Calculated properties

With HSE06-D3(BJ)//r2SCAN+rVV10, we obtain for the reaction O-[C4H12NSi]* + MoOCl4 → O-MoCl4(O[C4H12NSi])* at a full inhibitor layer of bis(dimethylamino)dimethylsilane (bound by SiMe2(NMe2)2 + H* → SiC4H12N* + C2H7N; 2.1 per nm²), less one molecule per cell, on amorphous SiO2 with 4.1 OH per nm² (1.45 nm² cell) (remark: not checked against measurements; one patch of a glass that a learned potential made; the reference layer relaxed to a lower form; the slab has a lower form) a reaction energy with the products still adsorbed, referenced to the separated reactants of 0.26 eV.
With HISS + transition-state theory with r2SCAN prefactors, we obtain for oxygen vacancy (V_O) in amorphous InGaZnO4 quenched at 270 K/ps (168-atom model no. 6) (remark: a learned potential made the glass; not checked against measurements; the highest saddle's energy is only estimated) a log10 of the effective defect diffusivity in cm²/s at 100 °C, Fermi level at the conduction band minimum, including trapping at charge 0 of -22.1, a log10 of the effective defect diffusivity in cm²/s at 200 °C, Fermi level at the conduction band minimum, including trapping at charge 0 of -17.7, a log10 of the effective defect diffusivity in cm²/s at 300 °C, Fermi level at the conduction band minimum, including trapping at charge 0 of -14.7 and a log10 of the effective defect diffusivity in cm²/s at 400 °C, Fermi level at the conduction band minimum, including trapping at charge 0 of -12.7.
Calculations on the reaction Mo(NMe2)4 → Mo(NMe2)3* + NMe2* (Mo(NMe2)4 = tetrakis(dimethylamido)molybdenum) on bare Ru(0001) (1.01 nm² cell, gas at 10 Pa) with transition-state theory on r2SCAN+rVV10 (remark: this method missed its lab check on sticking probabilities; a structure isn't fully relaxed; crowded by its periodic images; the path was followed in a higher electronic state; with estimated vibrations) yield a log10(A / s⁻¹) for the reaction from the adsorbed state at 250 °C of 13.2 and a log10 k_fwd (k_fwd in s⁻¹, adsorbed reactant) at 250 °C of 9.9.
With r2SCAN+rVV10, we obtain for the etch step (*Si)2SiF2 + HF(g) + HF(g) → (*Si)SiF3 + *SiH + HF(g) (HF breaking the Si-Si back bond, with a second HF as the proton's relay; once the site has reacted with 1 HF) on Si(100)-(2×1):H with one H on each dimer atom (1.18 nm² surface cell) (remark: not checked against measurements; other bonds change too) a reaction energy from the separated reactants to the separated products of -1.29 eV, a reaction energy to the adsorbed products, referenced to the separated reactants, excluding desorption of -1.53 eV and a product desorption energy of 0.24 eV.
Calculations on the titanium interstitial in m-HfO2 (charge +1, spin 1/2, about Ci symmetry, nucleus: Hf with 7 O at 2.03 to 2.25 Å, 4.95 Å from the atom with the most spin, mean of 2 alike) with DFT-HSE06 (remark: hardly checked against measurements for such a metal; the isotropic part lacks core polarization) yield a ¹⁷⁷Hf A-tensor eigenvalue of smallest magnitude of 3.51 MHz, a ¹⁷⁷Hf HFC principal value Aii (second largest in magnitude) of 3.72 MHz and a largest-magnitude principal value of the ¹⁷⁷Hf hyperfine tensor of 4.62 MHz.